Computed values

Formula, Symmetry, Case, Functional, Result
Bi2Sb2Te3Se3, -, atomically thin sheet, DFT-r2SCAN, energy of mixing from BiSbTe3 and BiSbSe3 as such sheets 16.61 meV/atom
francium astatide (FrAt), Pm-3m, -, PET-MAD-S 1.6 (machine-learned potential), shear modulus (Hill average) 4.81 GPa; Young's modulus (Hill average) 11.24 GPa; elastic constant C11 13.20 GPa; elastic constant C12 1.84 GPa; elastic constant C44 4.31 GPa; Poisson's ratio (Hill average) 0.167
Au2Cu2Sn, P4/mbm, "(100) surface, 6.9 Å film", DFT (LDA), calculated band gap 0.00 eV
La4GePTe2, P2/m, -, DFT-r2SCAN, lattice constant a 7.690 Å; lattice constant b 4.447 Å; lattice constant c 7.896 Å